Calculated properties

Crystal & Method & Remark & 300 K min. thermal conductivity (Cahill-Pohl) [W/m·K] & Cahill–Pohl κ$_{min}$(T → ∞) [W/m·K] & Longitudinal sound speed c$_L$ [km/s] & Shear-wave velocity V$_S$ [km/s] \\
\hline
a-S$_{61}$Sb$_{21}$Te$_{18}$ & r2SCAN+rVV10 & a learned potential made the glass; its conductivities tend to be high & 0.30 & 0.30 & 2.46 & 1.32 \\
a-La$_2$O$_3$-Ta$_2$O$_5$-Al$_2$O$_3$ (35 mol% Ta$_2$O$_5$ and 25 mol% Al$_2$O$_3$, balance La$_2$O$_3$) & r2SCAN+rVV10 & a learned potential made the glass & 0.85 & 0.93 & 4.73 & 2.45 \\
a-Bi$_2$O$_3$-HfO$_2$-Ta$_2$O$_5$ (38.7 mol% HfO$_2$ and 14.5 mol% Ta$_2$O$_5$, balance Bi$_2$O$_3$) & r2SCAN+rVV10 & a learned potential made the glass & 0.57 & 0.60 & 3.20 & 1.72 \\
a-Si$_{0.68}$Ca$_{0.32}$O$_x$N$_y$ (N/(N+O) = 0.6) & r2SCAN+rVV10 & a learned potential made the glass & 1.3 & 1.7 & 7.60 & 4.23 \\
a-Al$_{0.51}$Si$_{0.49}$O$_x$N$_y$ (N/(N+O) = 0.43) & r2SCAN+rVV10 & a learned potential made the glass & 1.5 & 2.0 & 8.63 & 4.86 \\
a-Ta$_2$O$_5$-PbO-Nb$_2$O$_5$ (42.6 mol% Ta$_2$O$_5$ and 4.4 mol% Nb$_2$O$_5$, balance PbO) & r2SCAN+rVV10 & a learned potential made the glass & 0.55 & 0.58 & 3.18 & 1.65 \\
amorphous Si58Nb30Zr7Ti5 oxide & r2SCAN+rVV10 & a learned potential made the glass & 0.92 & 1.0 & 4.97 & 2.91 \\
amorphous La58Nb42 oxide & r2SCAN+rVV10 & a learned potential made the glass & 0.74 & 0.80 & 4.41 & 2.19 \\
a-C–H (50 at.% C and 50 at.% H, mass density 1.605 g cm⁻³) & r2SCAN+rVV10 & a learned potential made the glass & 1.7 & 2.5 & 7.86 & 4.06 \\
a-Ge$_{43}$Te$_{38}$Si$_{19}$ & r2SCAN+rVV10 & a learned potential made the glass; its conductivities tend to be high & 0.40 & 0.41 & 3.21 & 1.85 \\
a-La$_2$O$_3$-HfO$_2$ (46.2 mol% HfO$_2$, balance La$_2$O$_3$) & r2SCAN+rVV10 & a learned potential made the glass & 0.72 & 0.78 & 4.33 & 2.21 \\
amorphous Si84Mg16 oxynitride with 69% N & r2SCAN+rVV10 & a learned potential made the glass & 1.5 & 2.1 & 8.81 & 5.10 \\